Cs2CuAuCl2Br4 in I4/mmm, neutral Cs vacancy, 30-atom cell | HSE06 (remark: doubtful) | total magnetic moment per cell: 1 μB
Ag₂Al₂S₃Se in C2, P on the S site (site 1 of 2), on 1 of 12 sublattice sites | HLE17 | total magnetic moment per cell: 0.996 μB | maximum site-projected spin moment: 0.336 μB
Mg₃Cd₂ZnS₆ in P3m1, Al on the Zn site, on 1 of 4 sublattice sites | DD-RSH-CAM (remark: doubtful) | total magnetic moment per cell: 0.000 μB | maximum site-projected spin moment: 0.000 μB
TaTe₂, vanadium on the Ta site in a sheet, on 1 of 12 sublattice sites | PBEsol (remark: doubtful: the moment doesn't fit the electron count, so bands are partly filled on this k-mesh) | total magnetic moment per cell: 3.22 μB | maximum site-projected spin moment: 1.447 μB